DFT results

ordered Mg0.75Zn0.25Se (R-3m) | PBE+D3(BJ) | hole effective mass (harmonic mean over directions): 0.565 mₑ